DFT (r2SCAN) run on Cu₆ZnGa₃ intermetallic (space group No. 11) finished: 4p-projected electron count per Ga site in the occupied bands = 2.7, centre of gravity of the occupied Ga 4p states with respect to the Fermi energy = -4.31 eV
r2SCAN+U run on CaCrAs₂O₇ (space group No. 14) finished: 3d-projected electron count per Cr site in the occupied bands = 4.3, chromium 3d band centre (filled states only, valence band top at zero) = -1.46 eV, 4s-projected electron count per As site in the occupied bands = 0.5, arsenic 4s band centre (filled states only, valence band top at zero) = -11.07 eV, 4p-projected electron count per As site in the occupied bands = 1.1, arsenic 4p band centre (filled states only, valence band top at zero) = -7.16 eV
DFT (r2SCAN) run on YSnSi (yttrium tin silicide) (space group No. 63) finished: 3p-projected electron count per Si site in the occupied bands = 2.9, centre of gravity of the occupied Si 3p states with respect to the Fermi energy = -2.90 eV
DFT (r2SCAN) run on Sr₂RhPd₄Sn₃ intermetallic (space group No. 115) finished: 4d-projected electron count per Rh site in the occupied bands = 8.5, centre of gravity of the occupied Rh 4d states with respect to the Fermi energy = -1.60 eV, 4d-projected electron count per Pd site in the occupied bands = 9.4, centre of gravity of the occupied Pd 4d states with respect to the Fermi energy = -3.24 eV, 5s-projected electron count per Sn site in the occupied bands = 1.5, centre of gravity of the occupied Sn 5s states with respect to the Fermi energy = -7.68 eV